DFT (r2SCAN) predicts that titanium-doped Hf0.5Zr0.5O2, monoclinic P21/c polymorph, 6.25% cation-site doping (clamped to the polar phase's (001) plane at -1% biaxial strain, in its own lowest orientation, one quasi-random Hf15Zr15Ti2O64 cell) (remark: not checked against measurements) has a calculated VBM–CBM gap (counting any defect levels) of 3.49 eV.